Computed values

## pair of bare Mo(110) and, as its reference, amorphous SiO2 with 4.1 OH/nm², initial uptake of MoCl5 after the inhibitor pyrrole (100 Pa; a layer with a one-molecule gap in each cell wherever it stays), gas-phase precursor at a pressure of 10 Pa
transition-state theory on r2SCAN+rVV10 (no better than guessing on published processes) results
remark: this method missed its lab check on sticking probabilities; first steps on ideal surfaces, not a film's selectivity; one patch of a glass that a learned potential made; the slab has a lower form; this approach missed its lab check on selectivity; uptake on Mo(110) is rough; uptake on SiO2 is rough
log10 of the uptake selectivity for Mo(110) over SiO2 (ratio of rates) at 250 °C: 1.0
log10 of the uptake selectivity for Mo(110) over SiO2 (ratio of rates) at 400 °C: 1.8
log10 of the uptake selectivity for Mo(110) over SiO2 (ratio of rates) at 550 °C: 2.2